At the G0W0 with the Bethe-Salpeter equation (from r²SCAN) level, NaCl-type BaO shows a calculated G0W0+BSE optical gap of 3.51 eV, a lowest G₀W₀-BSE excitation energy at Q = 0 of 3.51 eV and a calculated exciton binding energy E_b accounted for in the optical band gap of 0.34 eV. Experiment gives BaO (Fm-3m) a band gap of 4.0 eV (rocksalt).